Calculated properties

trigonal In6NAs5 (space group P3m1), neutral In-on-As antisite defect (site 5 of 5), 36 atoms/cell / r2SCAN / average outward movement of the atoms coordinating the defect site 0.118 angstrom / largest host-atom relaxation distance 0.269 angstrom
rhombohedral Ni4Sc3Y (space group R-3m) / PBEsol / D(E) averaged from about 0.2 eV below to about 0.2 eV above EF 0.665 states/eV per atom / Voigt–Reuss–Hill shear modulus 36.84 GPa / E_Hill 98.32 GPa / elastic tensor component C11 171.6 GPa / elastic tensor component C12 78.00 GPa / elastic tensor component C13 87.22 GPa
monoclinic In2B2As3Sb(010) (space group Cm), 9.3 Å thick film / r2SCAN / avg. NN distance rNN 2.241 angstrom / slab thickness d between the centres of the outermost atoms 8.523 angstrom / separation of the closest pair of atoms 2.016 angstrom
rhombohedral HgCd4S2Se3(11-20) (space group R3m), 6.4 Å thick film / PBEsol / γ_surf 0.35 J/m^2
tetragonal BiLa4Te7 (space group P-4m2), neutral La vacancy defect (next to 9 Te), 24 atoms/cell / PBEsol / D(E) averaged from about 0.4 eV below to about 0.4 eV above EF 0.391 states/eV per atom
monoclinic Zn2Cd2Se3Te (space group C2), Bi replacing Te, 1-in-4 replacement / HSE06 / computed electronic gap between occupied and empty levels 0.000 eV / maximum local spin moment 0.322 Bohr magnetons
orthorhombic Cu2GeS3 (copper germanium sulfide) (space group Imm2), Mn replacing Ge, 1-in-5 replacement / r2SCAN / lattice parameter a 3.719 angstrom / lattice parameter b 11.10 angstrom / c-axis length 5.319 angstrom / doped-site bond distance d_avg, averaged over the 4 nearest neighbours 2.351 angstrom / relative variation of the volume per atom -0.017 %
rhombohedral InTi3N (space group R-3m), S replacing N, 1-in-7 replacement / r2SCAN+rVV10 (remark: doubtful: the cells may be in different spin or electronic states, so their differences needn't come from the stated change) / net spin magnetisation per cell 11.04 Bohr magnetons
tetragonal ordered Rb0.8K0.2F(001) (space group I4/m), 11.1 Å thick film / HSE06 / γ_surf 0.16 J/m^2
monoclinic Ti4LaCa3O12 (space group Pm), N replacing O (site 4 of 8), 1-in-24 replacement / N12 (remark: doubtful: it includes the strain energy of another functional's geometry) / energy of substitution 3.46 eV
cubic AlCoSi (space group F-43m), neutral Co-on-Al antisite defect, relative to the pure elements, supercell of 24 atoms / HSE06 (remark: doubtful: it includes the strain energy of another functional's geometry) / formation enthalpy 1.36 eV
AgTeI (space group C2/m), (010) surface, 10.5 Å film / LDA / workfunction 5.60 eV
tetragonal MoW4Nb3(110) (space group P4mm), 6.7 Å thick film / r2SCAN+D3(BJ)-ATM+SOC / workfunction 4.70 eV
monoclinic InBNP(010) (space group Cm), 4.5 Å thick film / PBEsol / IP 4.76 eV
tetragonal U2O2Te (space group I4/mmm), neutral U vacancy defect, relative to the pure elements, supercell of 25 atoms / r2SCAN (remark: doubtful: it includes the strain energy of another functional's geometry) / formation enthalpy 0.60 eV
tetragonal Ga3Nb4Ta (space group I4/mcm) / PBEsol / bulk elastic modulus 182 GPa